Computed values

Calculations on LiNbCl3 (space group P63/mmc) with PBEsol (remark: doubtful) yield an average DOS within approximately ±0.2 eV of the Fermi level of 0.465 states/eV per atom. With PBE, we obtain for a 2D form of CoSb<sub>2</sub>Te<sub>4</sub> (in-plane ε<sub>xx</sub> = ε<sub>yy</sub> = -0.75%) a workfunction of 4.06 eV. With r²SCAN, we obtain for Ti2Pt2AlP (space group R3m) a cell volume per atom of 17.2 Å3/atom. With LDA, we obtain for NbHf<sub>2</sub>ScO<sub>8</sub> (space group #35) a formation energy of -3.70 eV per atom. With r²SCAN, we obtain for Ti<sub>4</sub>CN<sub>3</sub> (space group #47) (P = 3 GPa) a cell volume per atom of 9.5 Å3/atom. With PBEsol, we obtain for ordered Ba<sub>0.5</sub>Sr<sub>0.5</sub>PbO<sub>3</sub> (space group #123) (remark: doubtful) an average DOS within approximately ±0.2 eV of the Fermi level of 0.079 states/eV per atom. With PBE, we obtain for Al2AsSb (space group P-4m2) an elastic stiffness constant C<sub>13</sub> of 41.42 GPa, an elastic stiffness constant C<sub>33</sub> of 87.98 GPa, an elastic stiffness constant C<sub>44</sub> of 42.09 GPa, a VRH Poisson's ratio of 0.255, an empirically predicted hardness H<sub>V</sub> of 5.053 GPa and an isotropic aggregate V<sub>P</sub> of 5.115 km s⁻¹. Calculations on Cu3Au-type Zn<sub>3</sub>Mn with PBE (remark: not the ground state) yield an incompressibility of 84 GPa.